| compound | system | method | remark | result |
|---|---|---|---|---|
| an O vacancy near the interface of SiO2 on the polar faces of 4H-SiC | 3.4 Å into the amorphous SiO2 from interface 1, the Si face, (0001), of 4H-SiC against SiO2, at a site bonded to 2 Si | DFT-r2SCAN | one site in one model; a metastable level in HSE06; the same calculation in HSE06 missed its lab check | Fermi level above the 4H-SiC VBM at which charge states +2 and +1 have equal formation energy 0.71 eV; Fermi level above the 4H-SiC VBM at which charge states +1 and 0 have equal formation energy 0.23 eV |
| AlN(0001) with 75% of the surface Al atoms bearing NH2 and 25% bearing NH3 | 3-hexyne adsorbed, 1.00 nm² cell | r2SCAN+rVV10 | the polar slab has an unscreened field | difference in cell dipole moment, after minus before adsorption (positive if its positive end points outward) 0.02 e Å; ΔZPE for adsorption 0.02 eV; ΔS_ads (harmonic, 250 °C, 1 bar) -164 J/(mol K) |
| isolated neutral K–Lu atom pair | lowest electronic state found, relative to the separate atoms | scalar-relativistic LDA | not checked against measurements | potential energy of interaction with the atoms 0.3 Å apart 7790.6 eV; potential energy of interaction with the atoms 0.35 Å apart 5187.6 eV; potential energy of interaction with the atoms 0.4 Å apart 3573.7 eV; potential energy of interaction with the atoms 0.45 Å apart 2499.3 eV; potential energy of interaction with the atoms 0.5 Å apart 1779.7 eV; potential energy of interaction with the atoms 0.6 Å apart 967.8 eV |
| amorphous SiO2 with a surface OH density of 4.1 nm⁻² | Hf atom (bonded to 4 I, and to 2 O of the surface) of intact adsorbed HfI4, coverage 0.69 per nm² | HSE06 ΔSCF on r2SCAN+rVV10 geometries | not checked against measurements; one small patch, and a learned potential made the glass; the surface is metastable, as it has a lower form; less sure for a transition metal in a compound | Hf 4f7/2 core-level shift with respect to Hf bound to 4 I atoms in gaseous HfI4 -0.94 eV |
| Nb(110) with a terrace Cl coverage of 0.8 nm⁻² | etch step *NbCl4 + *Cl → NbCl5(g) (the Nb is an adatom, and takes Cl from the terrace), 1.23 nm² cell | rev-vdW-DF2//r2SCAN+rVV10 | not checked against measurements | reaction energy to the separated products 6.70 eV |
| Si30C10O55H30 supercell representing OSG (SiCOH) with 1 terminal methyl per 3 Si | reaction Si-O + HCl → Si-Cl + H-O of one molecule with one Si-O bond, at one 1.63 Å bond picked for a low product, with the attacked Si bonded to 3 O and 1 C, and the leaving O to 2 Si at an angle of 151° to the bond, at the transition state | r2SCAN+rVV10 | the glass is a bond-switching model | partial charge of the attacked silicon from Bader analysis 3.03 e; partial charge (Bader) on the leaving O -1.53 e; Bader charge of the molecule-derived Cl -0.71 e; Bader charge q(H) of the transferred atom 0.65 e |
| Be-doped zincblende Al0.67Sc0.33N (18.8% cation substitution) with charge-compensating vacancies on 6.25% of the N sites | stress-free, one quasi-random Al23Sc16Be9N45 cell | DFT (LDA) | not checked against measurements | unit-cell dimension a 4.445 Å |
| the reaction CH3C* → CH2C* + H* on Rh(211) | - | r2SCAN+rVV10//rev-vdW-DF2 | not checked against measurements; the slab's lower magnetic state isn't used | reaction energy for separately adsorbed reactants and products -0.18 eV |